Simulation summary

| Formula | Case | Functional | Remark | Result |
|---|---|---|---|---|
| surface reaction Si3H8* → SiH3SiH2* + SiH3* on the Si termination of TiSi(210) indexed with b < c < a | - | harmonic transition-state theory on optB88-vdW//rev-vdW-DF2 | the same calculation in rev-vdW-DF2 missed its lab check on barriers; an adsorbate has partly split; it probably has a faster way to split | log10 kf(200 °C) in s⁻¹ 9.5; log10 kf(300 °C) in s⁻¹ 10.0; log10 kf(400 °C) in s⁻¹ 10.4 |
| Si(100)-(2×1), with one H on each dimer atom | reaction Si-H* + HfCp2Cl2 → Si-Cl* + HfH(C5H5)2Cl (HfCp2Cl2 = dichlorobis(cyclopentadienyl)hafnium), 1.18 nm² cell, gas at 10 Pa | transition-state theory on HSE06-D3(BJ)//r2SCAN+rVV10 | not checked against measurements | log10[k_des(product) (s⁻¹)] at 250 °C 12.8 |
| α-cristobalite SiO2(101) terminated by 4.9 non-geminal single silanol groups per nm² | reaction Ga-O-H* + HfCl4 → Ga-O-HfCl3* + HCl (next cycle's ligand exchange; following O-H* + GaMe3 → O-GaMe2* + CH4 and then O-GaMe2* + H2O → O-GaMe(OH)* + CH4 and then O-GaMe(OH)* + H2O → O-Ga(OH)2* + CH4; the grafted Ga is bonded to one O and one OH of the surface), 1.63 nm² supercell | HSE06-D3(BJ)//r2SCAN+rVV10 | not checked against measurements | precursor-state adsorption energy before reaction (negative = bound) -1.82 eV; overall reaction energy, from separated reactants to separated products -0.46 eV; reaction energy for the lowest-energy site found, between separated reactants and separated products -0.55 eV; E_rxn with the gaseous product still adsorbed, relative to the separated reactants -0.76 eV; desorption energy of the gaseous product 0.30 eV |
| adsorbed AlH2(N(CH3)2) on NiAl(110) with Al/Ni termination | - | rev-vdW-DF2 | - | largest Al-H bond length inside the adsorbate 1.85 Å |
| hydrogen adatom layer on the silicon-terminated NiSi2(111) surface | supercell area of 1.15 nm² | r2SCAN+rVV10//rev-vdW-DF2 | not checked against measurements | ΔEf per adsorbate at 0.9 nm^-2 vs. H2(g), mean -0.42 eV; ΔEf per adsorbate at 2.6 nm^-2 vs. H2(g), mean -0.40 eV; ΔEf per adsorbate at 5.2 nm^-2 vs. H2(g), mean -0.38 eV; ΔEf per adsorbate at 7.8 nm^-2 vs. H2(g), mean -0.38 eV; ΔEf per adsorbate at 10.4 nm^-2 vs. H2(g), mean -0.27 eV; ΔEf per adsorbate at 13.0 nm^-2 vs. H2(g), mean -0.18 eV |
| gaseous MoCl5(AsH3)⁺ | triplet, in loosely held pieces, cation of: (arsine)pentachloromolybdenum | ωB97X-D3(BJ) | - | Mo-Cl distance (min.) 2.194 Å; r(Mo-As) 4.319 Å |
| gaseous Ta(NtBu)H2⁻ | triplet, anion of: (tert-butylimido)dihydridotantalum | r2SCAN-D4//ωB97X-D3(BJ) | the singlet is spin-contaminated, so the true gap may differ much; a ground state's spin is unsure | ΔE(triplet → singlet) excluding zero-point energy -0.01 eV |
| OH-terminated a-MoO3 (4.1 OH/nm²) as a model for molybdenum native oxide | tetrakis(dimethylamido)hafnium adsorbed on a full inhibitor layer of ethanol (bound by EtOH + OH* → C2H5O* + H2O; 3.4 per nm²), less one molecule per cell,, surface cell area 1.46 nm² | r2SCAN+rVV10 | a structure isn't fully relaxed; one patch of a glass that a learned potential made | nearest-neighbor distance from the molecule's Hf to surface O 2.15 Å; Hf height of the precursor above the pristine layer's top heavy atom -0.1 Å; Bader net charge of the adsorbate 0.91 e |
| a-InGaZnO (In:Ga:Zn = 3:2:1) | O vacancy (charge +1; the missing O was bonded to 2 In and 2 Ga; nearest metals Ga at 1.8 Å, Ga at 1.9 Å, In at 2.2 Å, In at 2.4 Å and Ga at 3.5 Å) | HSE06 on r2SCAN geometries | not checked against measurements; a learned potential made the glass; this form is never the stable one in HSE06 | square root of the second central moment of the full EPR spectrum due to In, Ga and H hyperfine interactions 38.4 mT; standard deviation σ of the entire In, Ga and H hyperfine pattern in ESR after removing the nucleus with the largest contribution 22.8 mT; spin participation ratio (as a fraction of a cell of about 170 atoms) 0.050 |
| SiCl3F adsorbed on Si-terminated tetragonal MoSi2(112) | - | rev-vdW-DF2 | - | intra-adsorbate F–Si bond length 1.59 Å; largest Si-Cl bond length inside the adsorbate 2.04 Å |
| gaseous PtMe | name: methylplatinum | binary-encounter-Bethe (BEB) theory on Hartree-Fock orbitals with an ωB97M-V threshold | not checked against measurements; its ionization threshold is unsure; Hartree-Fock's electronic state may differ from DFT's | electron collisional ionisation rate coefficient in a Maxwellian plasma with kT_e = 2 eV 4e-16 m³/s; electron collisional ionisation rate coefficient in a Maxwellian plasma with kT_e = 3 eV 2.9e-15 m³/s; electron collisional ionisation rate coefficient in a Maxwellian plasma with kT_e = 5 eV 1.7e-14 m³/s; electron collisional ionisation rate coefficient in a Maxwellian plasma with kT_e = 10 eV 7.9e-14 m³/s |
| a free-standing (011) film of 8 cation layers cut from polar orthorhombic (Pca21) HfO2 | polar axis c, 1×2 cell, with 3 × (OH⁻ added on the positive face and H⁺ added on the negative face) per 74 Å² cell | r2SCAN+rVV10 | not checked against measurements | bulk energy of the parent phase with respect to monoclinic P21/c bulk 44.8 meV per cation |
| gas-phase dissociation WOCl4(C2H4)⁺ (rearranged) → WOCl4⁺ + C2H4 | - | ωB97M-V//ωB97X-D3(BJ) | not checked against measurements | D(0 K) 1.22 eV |
| gas-phase reaction AuMe(NMe3) → AuMe + NMe3 | - | ωB97M-V//PBE0-D3(BJ) | this method missed its lab check | bond strength as the dissociation enthalpy at T = 298 K 133.0 kJ/mol; free energy change ΔG for the reaction at 298 K, 1 bar 88 kJ/mol; free energy change ΔG for the reaction at 500 K, 1 bar 57 kJ/mol; free energy change ΔG for the reaction at 700 K, 1 bar 26 kJ/mol |
| Ti(CH3)Cl3(ads) → Ti(CH3)Cl2(ads) + Cl(ads) on Al-terminated γ-TiAl(110) | - | r2SCAN+rVV10//rev-vdW-DF2 | this method puts whole depositions too far uphill; the energy of spin polarization is rev-vdW-DF2's; the slab's lower magnetic state isn't used | surface reaction energy ΔE, each adsorbate in its own cell 0.57 eV |
| surface-hydroxylated (0001) α-Al2O3 (areal density of bridging OH = 15.3 nm⁻²) | Cl atom (in Cl5Si2; bonded to Si; accepting an H bond from O; Cl-Si 2.19 Å; one of 3 alike) of the adsorbed product of the step O-H* + Si2Cl6 → O-Si(SiCl3)Cl2* + HCl (SiCl3 = trichlorosilyl), θ = 0.73 nm⁻² | HSE06 ΔSCF on r2SCAN+rVV10 geometries | its lab check passed, but had no case like this; the product may have lower forms | Cl 2p3/2 XPS binding energy referred to the vacuum level of the surface before adsorption and calibrated to a single measured peak 202.41 eV |